DFT results

Q: What does DFT-r2SCAN give for Cu2Al2O5 in P2/c?
A: The calculated least direct gap is 1.37 eV.

Q: What does DFT-r2SCAN give for Na3(ClO4)(O2) in P-42m, tetragonal?
A: The volume is 13.7 Å³ per atom.

Task: estimate the HSE06+D3 result for Ti8OsCu2Te in Pmmm, orthorhombic.
Answer: net magnetic moment 0.00 μB per atom

Q: What does DFT-r2SCAN give for MgInO2 in Cmmm?
A: The calculated least direct gap is 1.97 eV.

Task: estimate the DFT-PBEsol result for the (10-17) Y2Fe3Ru surface in R-3m, rhombohedral.
Answer: work function 3.39 eV

Q: What does DFT-r2SCAN give for Ga2NbO5 in Pc?
A: The net magnetic moment is 0.00 μB per atom.

Q: What does DFT-r2SCAN give for the (111) CoBeSi surface in P4/nmm, tetragonal?
A: The work function is 4.86 eV.

Q: What does DFT-r2SCAN give for Ti3W5Ru2 in P4/mmm, tetragonal?
A: The bulk modulus is 255 GPa.